Computed values

With DFT-HSE06, we obtain for Ag3Cl2F6Rh (C2/m, monoclinic) a calculated single-spin-channel band gap of 3.32 eV.
With DFT-HSE06, we obtain for the rubidium rhodium neptunium sulfide RbRhNpS3 (P21/m, monoclinic) a calculated energy band gap of 0.00 eV.
Calculations on Br3Eu5O10Se2 (C2/m, monoclinic) with DFT-r2SCAN yield a mean atomic volume of 17.6 Å³/atom.
Calculations on the Ba-Pt-Zn-In compound BaPtZnIn2 (P4/nmm, tetragonal) with DFT-r2SCAN yield an electron occupation of the 5p subshell per barium atom of 6.0, a barium 5p band centre (filled states only, Fermi level at zero) of -13.55 eV, an electron occupation of the 5d subshell per platinum atom of 9.2, a platinum 5d band centre (filled states only, Fermi level at zero) of -3.00 eV, an electron occupation of the 3d subshell per zinc atom of 10 and a zinc 3d band centre (filled states only, Fermi level at zero) of -7.32 eV.